DFT results

| crystal | symmetry | case | functional | remark | result |
|---|---|---|---|---|---|
| Si(CH$_2$SiH$_3$)(OH)$_2$-NHSiH$_3$ + HF$_2$⁻ + NH$_4$⁺ reaction (aqueous, Si-N cleavage, SiCN cluster model) | - | 3 further explicit waters, etchant at 1 mol/L, its parts already together, associative path | PBE0-D3(BJ)/SMD//B3LYP-D4 | this method missed its lab check; the change with temperature is unreliable; ωB97M-V's Si-N barriers are far below those from measured etch rates | log10 of the per-bond transition state theory rate in s⁻¹ at 80 °C with 1 M preformed etchant complex 1.9 |
| H-free amorphous silicon oxycarbide with 9 at.% C (Si$_{42}$C$_{10}$O$_{64}$ model) | - | reaction Si-C + HBr → Si-Br + H-C of one molecule with one Si-C bond, at one 1.89 Å bond picked as typical, with the attacked Si bonded to 3 O and 1 C, and the leaving C to 4 Si at angles of 107°, 114° and 117° to the bond | r2SCAN+rVV10 | this method missed its lab check on reaction energies; the glass is a bond-switching model; the molecule splits at another bond first | reaction free energy (25 °C, 1 bar of each gas) 2.95 eV; reaction free energy (400 °C, 1 bar of each gas) 3.58 eV; reaction free energy (900 °C, 1 bar of each gas) 4.39 eV |
| a-Si:H with 10 at.% H (H$_{12}$Si$_{108}$ model) | - | reaction Si-Si + CH3OH → Si-OCH3 + H-Si of one molecule with one Si-Si bond, at one 2.29 Å bond picked as typical, with the attacked Si bonded to 2 H and 2 Si, and the leaving Si to 4 Si at angles of 101°, 103° and 132° to the bond, with the molecule beside it, before it reacts | r2SCAN+rVV10 | a learned potential made the glass | net atomic charge on the attacked Si (Bader) 1.25 e; net atomic charge of the leaving Si from Bader analysis -0.06 e; Bader charge of the molecule-derived O -1.22 e; QTAIM charge of the transferred H atom 0.61 e |
| chromium disilicide (CrSi$_2$) | P6$_2$22 | C40 structure, in tension along [2-1-10], other stresses relaxed | GGA-PBEsol | - | true stress at 1% tensile strain 3.86 GPa; true stress at 2.5% tensile strain 9.10 GPa; true stress at 5% tensile strain 16.5 GPa; true stress at 7.5% tensile strain 22.4 GPa; true stress at 10% tensile strain 26.9 GPa; true stress at 12.5% tensile strain 30.2 GPa |
| niobium trialuminide (NbAl$_3$) | I4/mmm | D022 structure, under a constant hydrostatic tension of 2 GPa, in tension along [001], other stresses relaxed, stress and strain counted from the hydrostatic state | r²SCAN | past the first instability in r2SCAN | smallest Christoffel matrix eigenvalue ρv² over all directions at 17.5% tensile strain 27.6 GPa; smallest Christoffel matrix eigenvalue ρv² over all directions at 20% tensile strain -73.0 GPa |
| m-zirconium(IV) oxide | - | Nb incorporated on the Zr sublattice next to interstitial F, charge -2, spin 1, about C1 symmetry, nucleus: Zr with 7 O at 2.08 to 2.25 Å, 3.51 Å from the atom with the most spin | HSE | - | N↑ − N↓ in the atom's Voronoi cell 0.007 electrons; s-projected spin magnetization within the atom's PAW sphere 0.002 electrons; d-orbital spin population in the atom's PAW sphere 0.005 electrons |
| gallium monophosphide (GaP) | F$\bar{4}$3m | in shear on (111) along [-1-12], other stresses relaxed | r²SCAN | on a k-mesh that may miss the band edges | calculated E$_{gap}$ (shear strain = 33.2%) 0.00 eV; calculated E$_{gap}$ (shear strain = 35%) 0.00 eV |
| hexagonal La2O3 | P-3m1 | F on O's site next to N on O's site, charge -1, spin 1/2, on the O site with 6 La at a mean 2.73 Å and the O site with 4 La at a mean 2.39 Å, about Cs symmetry, nucleus: La with 7 O at 2.31 to 2.77 Å, 3.96 Å from the atom with the most spin | PBEsol on HSE06 geometries | hardly checked against measurements for such a metal; this charge is never the stable one; the defect's images may have set the spin's place; the orbital term is left out, and may be large; the isotropic part lacks core polarization | A$_{iso}$(¹³⁹La) 14.5 MHz; axial component T of the ¹³⁹La A-tensor (A∥ = a$_{iso}$ + 2T) 0.37 MHz |
| adsorbed SiHCl$_2$ on the Si-terminated (111) surface of C54-phase TiSi$_2$ at a CH$_3$ precoverage of 10.3 nm⁻² | - | 1.36 nm² cell | rev-vdW-DF2 | this method missed its lab check on clean surfaces; the surface itself rearranges; includes a transfer of charge that depends on the cell, and is probably overstated; the layer has a lower arrangement that the search missed; may include a further rebuilding of the surface | E$_f$ [HCl(g)/SiH$_4$(g)/H$_2$(g) reference] -0.70 eV |
| wurtzite AlN | P63mc | Hf on Al's site next to Hf on Al's site, charge -1, spin 1/2, about Cs symmetry, nucleus: Al with 4 N at 1.85 to 1.91 Å, 3.34 Å from the atom with the most spin, mean of 2 alike | HSE | the sign means little, as η is near 1 | e²qQ/h of ²⁷Al -3.17 MHz; asymmetry parameter of the electric-field-gradient (EFG) tensor 0.95 |
| gas-phase CH$_3$OH activation by Ir(CH$_2$CHCH$_2$)(CO)$_3$ through oxidative addition to yield IrH(CH$_2$CHCH$_2$)(CH$_3$O)(CO)$_3$ | - | - | ωB97X-D3(BJ) | - | entropy of reaction at 298 K and 1 bar -156.4 J/(mol K); ZPE contribution to the enthalpy of reaction -1.3 kJ mol⁻¹ |
| zirconium disilicide (ZrSi$_2$) | Cmcm | Bi diffusion via vacancies, on Si's site, paired with a vacancy of Si, axes c < a < b | r²SCAN | not checked against measurements | solute–vacancy binding energy (positive = attractive) 0.38 eV |
| zinc-blende-type AlN alloyed with Dy at a cation fraction of 25% | - | stress-free, one quasi-random Al36Dy12N48 cell | GGA-PBEsol | not checked against measurements | energy difference from the wurtzite phase, E − E$_{wurtzite}$ 103.9 meV per formula unit |
| body-centered cubic wolfram | - | vacancy-mediated vanadium diffusion on the W sublattice, path: the lowest for long-range travel | RPBE | a rival form or path lies close; the same calculation in PBEsol missed its lab check | activation volume for migration (positive when the barrier increases with pressure) 0.7 Å³; minimum ∂E$_m$/∂ε$_{biax}$ over orientations, (110) plane, tensile strain positive -73 meV/%; highest slope of migration energy vs. tensile biaxial strain in the (110) plane among hop orientations 44 meV/%; (∂E$_m$/∂ε)_min over orientations, uniaxial stress along [100], tension positive -7 meV/%; largest (most positive) strain coefficient of the migration energy among orientations, under uniaxial tension along [100] -3 meV/% |
| polar orthorhombic (Pca21) HfO2 with Sr on 3.12% of the cation sites, compensating vacancies on 1.56% of the O sites and uncompensated vacancies on 3.12% of the O sites | - | stress-free, one quasi-random Hf31SrO61 cell, uniform polarization reversal with oxygen crossing the cation planes, through Pbcm | r²SCAN | not checked against measurements | ΔE$_{sw}$ (switching barrier) 173.5 meV per formula unit; total energy change on polarization reversal with the dopant configuration frozen 14.1 meV per formula unit; half of the polarisation reversal 2P_s along the c-axis 67.2 μC cm⁻² |
| TiO$_2$(001) (anatase, hydroxylated, terminal OH at 4.7 nm⁻²) | - | surface Ti atom (bonded to 5 O, and to F of the adsorbate; 1.6 Å below the adsorbate-free surface's top heavy atom; one of 2 alike) beside intact adsorbed ClF3, coverage 0.78 per nm² | PBEsol ΔSCF on r2SCAN+rVV10 geometries | its lab check passed, but had no case like this; the real surface's full reconstruction is left out; partly dissociated, with a bond stretched by over 18%; less sure for a transition metal in a compound | ΔBE(Ti 2p3/2) vs. the substrate peak 0.12 eV |
| tetragonal germanium(IV) oxide | - | Ga incorporated on the Ge sublattice next to interstitial H, charge 0 | r²SCAN | - | Bader partial charge q on one oxygen atom lying 4.6 Å from the defect center -1.30 e |
| SiH3SiHSiH3 adsorbed on Si-terminated MnP-type RhSi(011) (axes b < a < c) precovered with 4.4 PF3 per nm² | - | 1.58 nm² cell | optB88-vdW//rev-vdW-DF2 | the same calculation in rev-vdW-DF2 missed its lab check on clean surfaces; an adsorbed state may be short-lived | ΔE$_f$ [SiH$_4$(g)/H$_2$(g) reference] 0.09 eV |
| non-crystalline TeO$_2$ | - | reaction Te-O + H2O → Te-OH + H-O of one molecule with one Te-O bond, at one 2.13 Å bond picked as typical, with the attacked Te bonded to 4 O, and the leaving O to 2 Te at an angle of 132° to the bond | r2SCAN on r2SCAN+rVV10 geometries | not checked against measurements; a learned potential made the glass; other bonds change too | energy of the unreacted molecule adjacent to the bond vs. the isolated molecule and guest-free glass 0.01 eV |
| amorphous In-Ga oxide (In:Ga = 1:5) | - | O atom (bonded to 3 Ga at 1.88 to 1.91 Å), defect-free, quenched sample 3 | HSE06 on r2SCAN geometries | such values missed their lab check; a learned potential made the glass | C_Q (e²qQ/h) of ¹⁷O 7.66 MHz |
| reaction SiH$_4$* + F* → SiH$_3$* + HF* on Si-terminated TaSi$_2$(10$\bar{1}$2) precovered with 15.7 F per nm² | - | 1.53 nm² cell | r2SCAN+rVV10//rev-vdW-DF2 | the same calculation in rev-vdW-DF2 missed its lab check on clean surfaces' barriers; the layer has a lower arrangement that the search missed; the surface itself rearranges; the layer rearranges into a lower form than its reference; the search may have missed a lower arrangement of the layer; may include a further rebuilding of the surface; a lower path, on which other bonds change too, may exist; it binds differently on the clean surface | transition-state energy relative to that on the clean surface, both referenced to the gas phase 1.15 eV |
| titanium monosilicide (TiSi) | Pnma | tungsten impurity atoms dissolved, rich limits set by the pure elements or spontaneous vacancies, ignoring other compounds | RPBE on r2SCAN geometries | the same calculation in r2SCAN missed its lab check | equilibrium activation energy for diffusion by the Ti vacancy mechanism, relative to its most stable site (Ti-rich limit) 6.62 eV; Q (V_Ti mechanism, equilibrium, Si-rich, from the most stable site) 5.15 eV |
| Re_5 cluster on uncovered β-Si$_3$N$_4$(0001) | - | lowest form found, unreacted with the surface | GGA-PBEsol | the same calculation in r2SCAN+rVV10 missed its lab check; the surface is metastable, as it has a lower form; the flat form isn't level | per-atom dissociation energy of the supported cluster into isolated adatoms 0.57 eV; per-atom energy with the bulk metal as zero 1.88 eV; E$_b$/n relative to isolated gas-phase atoms (positive = bound) 6.91 eV |
| wurtzite gallium mononitride | P6$_3$mc | Ca incorporated on the Ga sublattice next to P incorporated on the N sublattice, net spin 0 μB at charge +3 and 1 μB at charge +2, in a metastable form at charge +2 | r²SCAN | it has rearranged away from the named sites; one charge is never the lowest (negative U); the same atoms are lower as another defect; this method missed its lab check | (3+/2+) defect level above the top of the valence band 0.01 eV; (3+/2+) defect level below the bottom of the conduction band 2.35 eV |